an O vacancy with added H near the interface of amorphous Al2O3 on amorphous InGaZnO4, 6.6 Å into the amorphous InGaZnO4 from interface 2 | HSE06 (remark: one site in one model; a lower structure may be missing; the passivant doesn't stay bonded at the defect; includes a wider rearrangement of the stack; not checked against measurements) | ΔE<sub>pass</sub> relative to H<sub>2</sub> molecules, E<sub>F</sub> at mid-gap of a-InGaZnO<sub>4</sub> (negative = exothermic): -1.99 eV
oxygen vacancy with incorporated hydrogen near the interface of amorphous SiO<sub>2</sub> on amorphous InGaZnO<sub>4</sub>, model 2, 1.8 Å from interface 2 on the amorphous SiO<sub>2</sub> side | HSE06 (remark: one site in one model; the passivant doesn't stay bonded at the defect; its depth differs with its charge; not checked against measurements) | ΔE<sub>pass</sub> relative to H<sub>2</sub> molecules, E<sub>F</sub> at mid-gap of a-InGaZnO<sub>4</sub> (negative = exothermic): -1.21 eV